Simulation summary

Task: estimate the OFR2 result for Al₄Ti₂La (space group I4/mmm).
Answer: enthalpy of formation -0.39 eV per atom

Q: What does PET-MAD-S 1.6 (machine-learned potential) give for CGe2Pb2Si3 (space group C2)?
A: The enthalpy of formation is 0.39 eV per atom.

Q: What does PET-OMAD-S (machine-learned potential) give for Li3SbS4 (space group P-43m)?
A: The enthalpy of formation is -0.84 eV per atom.

Task: estimate the r2SCAN meta-GGA result for Cd₄Sr₄SiGe₃ (space group I4mm).
Answer: enthalpy of formation -0.50 eV per atom

Task: estimate the HSE06 hybrid DFT result for TaTiC₂ (space group R3m).
Answer: enthalpy of formation -0.68 eV per atom

Q: What does PET-OMAD-S (machine-learned potential) give for Ga₄InSb₃As₂ (space group R3m)?
A: The enthalpy of formation is -0.13 eV per atom.

Q: What does r²SCAN+rVV10 give for Ti2Mo2SSe7 (space group P3m1)?
A: The enthalpy of formation is -0.97 eV per atom.

Q: What does r²SCAN+rVV10 give for Ga₂CuLiSe₃S (space group P1)?
A: The enthalpy of formation is -0.85 eV per atom.

Q: What does SevenNet-0 (machine-learned potential) give for Sc2SnP (space group R-3m)?
A: The enthalpy of formation is -1.13 eV per atom.

Task: estimate the r²SCAN+SOC result for Al₂ZnMg₃Ba₄ (space group Cm).
Answer: enthalpy of formation -0.12 eV per atom

Task: estimate the LAK result for WCaBa₂O₆ (space group I4/m) (remark: doubtful: it includes the strain energy of another functional's geometry).
Answer: enthalpy of formation -3.13 eV per atom

Q: What does HSE06 hybrid DFT give for Sc3PtNi2 (space group P4/mmm)?
A: The enthalpy of formation is -0.80 eV per atom.

Q: What does DFT (PBEsol) give for RhNi₃Mg₈ (space group C2/m)?
A: The enthalpy of formation is -0.16 eV per atom.

Task: estimate the r²SCAN+SOC result for BaSrAgGe (space group R3m).
Answer: enthalpy of formation -0.43 eV per atom

Q: What does SevenNet-l3i5 (machine-learned potential) give for InPdBaSi₂ (space group I4mm)?
A: The enthalpy of formation is -0.47 eV per atom.

Task: estimate the DFT (PBEsol) result for Ca2VN3 (space group C2/c).
Answer: enthalpy of formation -1.13 eV per atom

Q: What does MS2 give for Ga5NP3As (space group Imm2) (remark: doubtful: it includes the strain energy of another functional's geometry)?
A: The enthalpy of formation is -0.30 eV per atom.

Q: What does r²SCAN+D3(BJ) give for Zn5OSe4 (space group I-4m2)?
A: The enthalpy of formation is -0.90 eV per atom.

Task: estimate the optB88-vdW result for Hf4InGa (space group C2/m).
Answer: enthalpy of formation -0.22 eV per atom

Task: estimate the r2SCAN meta-GGA result for HfSiO4 (space group P4/nbm).
Answer: enthalpy of formation -3.31 eV per atom
Experimentally, HfSiO4 (hafnon (zircon structure), I41/amd) has a formation enthalpy of -2050.6 kJ/mol (298 K, drop solution calorimetry).

Task: estimate the DFT (PBEsol) result for Mg2YBiO6 (space group R3).
Answer: enthalpy of formation -2.34 eV per atom

Task: estimate the r²SCAN+D3(BJ) result for N₃Cl (space group Cmc2₁).
Answer: enthalpy of formation 0.71 eV per atom

Task: estimate the r²SCAN+D3(BJ) result for Al₂Ca₂Se₅ (space group P3̄m1).
Answer: enthalpy of formation -1.54 eV per atom

Q: What does AM05 give for AgLa₂Ba (space group P4mm)?
A: The enthalpy of formation is -0.05 eV per atom.

Q: What does SevenNet-l3i5 (machine-learned potential) give for TiMg₂O₄ (space group Imma)?
A: The enthalpy of formation is -2.87 eV per atom.
Experimentally, TiMg2O4 (Fd-3m) has a formation enthalpy of -2164 kJ/mol (298 K).

Task: estimate the r2SCAN meta-GGA result for InB₄PSbAs₃ (space group P1).
Answer: enthalpy of formation 0.08 eV per atom

Q: What does HSE06 hybrid DFT give for PbGe₃Te₈ (space group P422)?
A: The enthalpy of formation is 0.04 eV per atom.

Q: What does r2SCAN meta-GGA give for TiGeO4 (space group C2/m)?
A: The enthalpy of formation is -2.52 eV per atom.

Q: What does r²SCAN+D3(BJ) give for BTeF (space group Amm2)?
A: The enthalpy of formation is -1.03 eV per atom.

Q: What does r2SCAN meta-GGA give for Sr₂AgBr₅ (space group C2/c)?
A: The enthalpy of formation is -2.05 eV per atom.

Task: estimate the HSE06 hybrid DFT result for ZrSc₂N₃ (space group P3̄m1) (remark: doubtful: it includes the strain energy of another functional's geometry).
Answer: enthalpy of formation -2.04 eV per atom

Task: estimate the HSE06 hybrid DFT result for NbTa₃N₄ (space group P6̄m2) (remark: doubtful: it includes the strain energy of another functional's geometry).
Answer: enthalpy of formation -1.29 eV per atom